DFT results

Calculations on HfCl4 adsorbed on a full inhibitor layer of benzenethiol (bound by PhSH → C6H5* + S* + ½ H2; 1.9 per nm²), less one molecule per cell, on pristine Ru(0001) (lateral cell area: 1.57 nm²) with r2SCAN+rVV10 yield a shortest chlorine–ruthenium distance, from the molecule to the surface of 2.47 angstrom, a shortest hafnium–ruthenium distance, from the molecule to the surface of 2.54 angstrom, a precursor Hf height relative to the top of the undisturbed layer (highest heavy atom) of 0.1 angstrom and a sum of the Bader net atomic charges over the adsorbed molecule of -0.41 e.

Calculations on a free-standing (110) film of 8 cation layers cut from monoclinic (P21/c) HfO2 (with 3 NH3 taken up on each face per 38 Å² cell) with one-shot HSE06 on r2SCAN+rVV10 orbitals and geometries (remark: not checked against measurements) yield a surface energy (mean of both faces, relative to the crystal and free NH3 at 0 K) of 0.34 J m-2, a total energy referenced to the bulk monoclinic (P21/c) crystal and isolated NH3 molecules at T = 0 K of 101.7 meV per cation and a [E(slab + n NH3) − E(bare slab) − n E(NH3)]/n of -0.923 eV.

Calculations on the aqueous cleavage of the Si-C bond of Si(OH)3-C2H5 (a cluster model of a low-k film, as made or after a plasma) by water (3 further explicit waters, in pure water, dissociative path) with ωB97M-V/C-PCM//B3LYP-D4 (remark: this method missed its lab check; the change with temperature is unreliable) yield a log10 of the pseudo-first-order Eyring rate constant per bond in s⁻¹ at 80 °C in pure water of -19.7 and a log10 of the pseudo-first-order Eyring rate constant per bond in s⁻¹ at 160 °C in pure water of -15.3.

Calculations on an S atom (in O2S; bonded to 2 O, and to Si of the surface) of reacted SO2 (inserted into a surface Si-Si bond) on H–Si(100)(2×1) with one Si–H bond per dimer atom (adsorbate coverage of 0.85 per nm²) with HSE06 ΔSCF on r2SCAN+rVV10 geometries (remark: not checked against measurements; other products may be lower; less sure, as electrons probably drifted into a level that the hole pulls down) yield a XPS chemical shift of S 2p3/2 vs. S bonded to 2 O in SO2(g) of -4.89 eV.

With DFT-PBEsol, we obtain for polar orthorhombic (Pca21) HfO2 with La on 6.25% of the cation sites and compensating vacancies on 1.56% of the O sites (stress-free, one quasi-random Hf30La2O63 cell, uniform polarization reversal with the polar and spacer layers swapping roles) (remark: not checked against measurements; another path to the same state is lower) a switching barrier Eb of 79.2 meV per formula unit.

Calculations on AlH(CH3)2Br on Al/Sc-terminated Al3Sc(111) with rev-vdW-DF2 (remark: some starts fell apart, so it may be short-lived) yield a Bader net charge Q_ads of -0.90 e, an adsorption-induced work function change at a coverage of one adsorbate per 1.16 nm² of -0.01 eV and a largest harmonic frequency of the adsorbed species of 3007 cm^-1.

With B3LYP-D4/C-PCM, we obtain for the second transition state in the aqueous cleavage of the Si-N bond of Si(NH2)(OH)2-N(SiH3)2 (a cluster model of silicon nitride) by HF with H3O⁺ (3 further explicit waters, etchant at 1 mol/L, its parts already together, associative path; at this point: H transfer) a silicon–nitrogen separation along the bond to the leaving group of 1.819 angstrom and an unsigned wavenumber of the imaginary mode of 1036 cm^-1.

Calculations on polar orthorhombic Hf0.5Zr0.5O2 (space group 29) with cation-site Zn at 3.12% and compensating O vacancies on 1.56% of the O sublattice (Zr16Hf15ZnO63 SQS (one configuration), (001) film, in-plane strain -2% biaxial, single domain, long axis labelled 1, polarization axis labelled 3 with its sense taken from the fluorite parent) with DFT (LDA) (remark: not checked against measurements) yield a clamped-film piezoelectric coefficient d33,f along the film normal of -2.30 pm/V.

Calculations on an O atom (bonded to 2 In and 1 Zn; 3.41 Å from the defect) at interstitial H (charge -1; as H on metal; nearest metals In at 1.8 Å, Ga at 2.7 Å, Zn at 2.8 Å, Ga at 3.1 Å and In at 3.3 Å) in a-InGaZnO4 (low density, 4.75 g/cc) with DFT (r2SCAN) (remark: not checked against measurements; a learned potential made the glass; usually not the lowest form at this charge; without the cell's charged background, about 0.2 eV higher per unit of positive charge; with the core hole its sign may differ) yield an initial-state ΔBE(O 1s) vs. the O mean in the defect-free film of 0.26 eV and a defect-induced initial-state shift in the O 1s binding energy of the same atom of -0.01 eV.

With hybrid DFT (HSE06), we obtain for the V_{Si}–O_{C} pair in 4H-SiC (lowest-energy structure taken separately for each charge) (remark: not checked against measurements) a thermodynamic transition level ε(0/-1) relative to the valence band maximum at a hydrostatic volumetric strain of -1.5% of 2.012 eV, a thermodynamic transition level ε(0/-1) relative to the valence band maximum at a hydrostatic volumetric strain of +1.5% of 1.981 eV, an ε(0/-1) − E_VBM at -2% biaxial (001) strain of 1.879 eV, an ε(0/-1) − E_VBM at +2% biaxial (001) strain of 1.904 eV, a thermodynamic transition level (0/-1) relative to the valence band maximum, uniaxial stress along [100] giving -1% strain, energetically preferred orientation of 1.924 eV and a thermodynamic transition level (0/-1) relative to the valence band maximum, uniaxial stress along [100] giving +1% strain, energetically preferred orientation of 1.959 eV.

With r2SCAN + transition-state theory, we obtain for interstitial H in a non-crystalline In-Ga-Zn mixed oxide (In:Ga:Zn = 1:1:4 by moles of metal) (independent structural model 4 with 156 atoms) (remark: a learned potential made the glass; the activation energy is too high, to judge by measurements) a log D (base 10, D in cm²/s) for the +1 charge state at 100 °C of -13.6, a log D (base 10, D in cm²/s) for the +1 charge state at 200 °C of -11.2, a log D (base 10, D in cm²/s) for the +1 charge state at 300 °C of -9.6 and a log D (base 10, D in cm²/s) for the +1 charge state at 400 °C of -8.5.

With hybrid DFT (HSE06), we obtain for the point defect Rh_{Ga} in β-Ga2O3 (lowest-energy structure taken separately for each charge) (remark: not checked against measurements) a V_rel (q = 0) of 2.1 Å³, a biaxial strain coefficient of the formation energy, (001) plane, tensile strain positive, charge state q = 0 of -41 meV/% and a dE_f/dε (uniaxial stress ∥ [100], tensile ε > 0, q = 0) of -7 meV/%.

With r2SCAN+rVV10, we obtain for (2,4-dimethylpentadienyl)(ethylcyclopentadienyl)ruthenium adsorbed on α-cristobalite SiO2(101) with 4.9 single silanols per nm² (not dissociated, surface concentration 0.61E14 cm-2) a sum of the net atomic Bader charges over the adsorbate of 0.08 e and a vacuum level shift ΔE_vac due to adsorption of -0.70 eV.

Calculations on the gas-phase oxidative addition W(CO)5 + CH4 → WH(CH3)(CO)5 with PW6B95-D3(BJ)//ωB97X-D3(BJ) (remark: the same calculation in ωB97M-V missed its lab check on activation energies) yield a H(TS) − H(separated reactants) at 298 K on the singlet (S = 0) surface of 84.9 kJ mol⁻¹.

With LAK with a full core hole on r2SCAN geometries, we obtain for an O atom (of a hydroxyl; neighbours Zn at 2.05 Å (which has 4 O), Zn at 2.06 Å (4 O), Zn at 2.08 Å (5 O); H at 0.985 Å; 0.98 Å from the defect) at interstitial H (charge +1; as a hydroxyl; nearest metals Zn at 2.5 Å, Zn at 2.5 Å, Zn at 2.6 Å, Zn at 2.6 Å and Zn at 2.6 Å) in a-InZnO (In:Zn = 1:3) (remark: such values missed their lab check; a learned potential made the glass; includes a lasting rearrangement of the glass) a change in oxygen K-edge X-ray absorption onset energy from that of the same atom without the defect of 1.66 eV and an E_centroid(with defect) − E_centroid(without defect) for the same atom's O K-edge absorption of 1.04 eV.

Calculations on TiS (P-6m2) (relaxed using the r2SCAN functional) with HSE06 + Boltzmann transport with a constant mean free path (remark: the same calculation in r2SCAN missed its lab check; a component's sign depends on the scattering that is assumed) yield an ordinary Hall coefficient for B ∥ a and ωcτ ≪ 1 at 295 K (RH < 0 for electrons) of 53.8 ×10⁻¹⁰ m³/C, a normal Hall coefficient at 295 K in a weak magnetic field parallel to c (negative for n-type conduction) of 12.2 ×10⁻¹⁰ m³/C and a low-field ordinary Hall constant at 295 K, averaged over field directions (positive if hole-like) of 40.0 ×10⁻¹⁰ m³/C.